Simulation summary

Calculations on MnTe (Cmcm) (-3% uniaxial strain along [010]) with DFT (LDA) yield an average DOS within approximately ±0.4 eV of the Fermi level of 0.580 states/eV per atom and a highest spin moment of any atom of 4.020 μB. As measured, unstrained MnTe (NiAs type, P63/mmc) has an ordered moment of 5 μB (for Mn).
With DFT (r2SCAN), we obtain for W2Mo2SeTe7 (Pm, #6) (-1% (001) biaxial strain) an average DOS within approximately ±0.4 eV of the Fermi level of 0.259 states/eV per atom.